r2SCAN + a Boltzmann size-effect model predicts that ZrCo2Si2 in I4/mmm, no. 139 ((101) top surface, current in that plane and perpendicular to [010], single crystal with fully diffuse surfaces) (remark: not checked against measurements; its bulk resistivity comes from a calculation that missed its lab check) has an electrical resistivity at T = 295 K for a square cross-section interconnect line with 5 nm width of 24.9 μΩ·cm, an electrical resistivity at T = 295 K for a square cross-section interconnect line with 10 nm width of 16.6 μΩ·cm and an electrical resistivity at T = 295 K for a square cross-section interconnect line with 20 nm width of 12.6 μΩ·cm. r2SCAN + a Boltzmann size-effect model predicts that Li2PtIn in F-43m, no. 216 (averaged over orientations, single crystal with fully diffuse surfaces) (remark: not checked against measurements; its bulk resistivity comes from a calculation that missed its lab check) has an electrical resistivity at T = 295 K for a square cross-section interconnect line with 5 nm width of 27.1 μΩ·cm, an electrical resistivity at T = 295 K for a square cross-section interconnect line with 10 nm width of 17.8 μΩ·cm, an electrical resistivity at T = 295 K for a square cross-section interconnect line with 20 nm width of 13.2 μΩ·cm and an electrical resistivity at T = 295 K for a square cross-section interconnect line with 50 nm width of 10.4 μΩ·cm. r2SCAN+SOC + a Boltzmann size-effect model predicts that C40 tantalum disilicide in P6222, no. 180 (averaged over orientations, single crystal with fully diffuse surfaces) (remark: not checked against measurements; its bulk resistivity comes from a calculation that missed its lab check) has an electrical resistivity at T = 295 K for a square cross-section interconnect line with 5 nm width of 76.4 μΩ·cm, an electrical resistivity at T = 295 K for a square cross-section interconnect line with 10 nm width of 54.8 μΩ·cm, an electrical resistivity at T = 295 K for a square cross-section interconnect line with 20 nm width of 43.9 μΩ·cm and an electrical resistivity at T = 295 K for a square cross-section interconnect line with 50 nm width of 37.4 μΩ·cm. r2SCAN + a Boltzmann size-effect model predicts that alpha-ThSi2-type lanthanum disilicide ((110) top surface, current in that plane and perpendicular to [1-10], single crystal with fully diffuse surfaces) (remark: not checked against measurements; its bulk resistivity comes from a calculation that missed its lab check) has an electrical resistivity at T = 295 K for a square cross-section interconnect line with 5 nm width of 58.5 μΩ·cm, an electrical resistivity at T = 295 K for a square cross-section interconnect line with 10 nm width of 40.5 μΩ·cm and an electrical resistivity at T = 295 K for a square cross-section interconnect line with 20 nm width of 31.7 μΩ·cm. r2SCAN+SOC + a Boltzmann size-effect model gives beta-molybdenum monoboride in Cmcm, no. 63 (averaged over orientations, single crystal with fully diffuse surfaces) (remark: not checked against measurements; its bulk resistivity comes from a calculation that missed its lab check) an electrical resistivity at T = 295 K for a square cross-section interconnect line with 5 nm width of 28.7 μΩ·cm, an electrical resistivity at T = 295 K for a square cross-section interconnect line with 10 nm width of 20.8 μΩ·cm, an electrical resistivity at T = 295 K for a square cross-section interconnect line with 20 nm width of 16.8 μΩ·cm and an electrical resistivity at T = 295 K for a square cross-section interconnect line with 50 nm width of 14.6 μΩ·cm. r2SCAN+SOC + a Boltzmann size-effect model predicts that L1₁-ordered PtCu (averaged over orientations, single crystal with fully diffuse surfaces) (remark: not checked against measurements; its bulk resistivity comes from a calculation that missed its lab check) has an electrical resistivity at T = 295 K for a square cross-section interconnect line with 5 nm width of 26.6 μΩ·cm, an electrical resistivity at T = 295 K for a square cross-section interconnect line with 10 nm width of 15.5 μΩ·cm, an electrical resistivity at T = 295 K for a square cross-section interconnect line with 20 nm width of 9.92 μΩ·cm and an electrical resistivity at T = 295 K for a square cross-section interconnect line with 50 nm width of 6.54 μΩ·cm. r2SCAN + a Boltzmann size-effect model gives L12 LaSn3 in Pm-3m (averaged over orientations, single crystal with fully diffuse surfaces) (remark: not checked against measurements; its bulk resistivity comes from a calculation that missed its lab check; the lattice has imaginary phonons at 295 K in one or more functionals) an electrical resistivity at T = 295 K for a square cross-section interconnect line with 5 nm width of 45.5 μΩ·cm, an electrical resistivity at T = 295 K for a square cross-section interconnect line with 10 nm width of 35.8 μΩ·cm, an electrical resistivity at T = 295 K for a square cross-section interconnect line with 20 nm width of 31.1 μΩ·cm and an electrical resistivity at T = 295 K for a square cross-section interconnect line with 50 nm width of 28.4 μΩ·cm. r2SCAN + a Boltzmann size-effect model gives hexagonal WC in P-6m2 ((10-10) top surface, current in that plane and perpendicular to [0001], single crystal with fully diffuse surfaces) (remark: not checked against measurements; its bulk resistivity comes from a calculation that missed its lab check) an electrical resistivity at T = 295 K for a square cross-section interconnect line with 5 nm width of 53.8 μΩ·cm, an electrical resistivity at T = 295 K for a square cross-section interconnect line with 10 nm width of 34.1 μΩ·cm and an electrical resistivity at T = 295 K for a square cross-section interconnect line with 20 nm width of 23.6 μΩ·cm.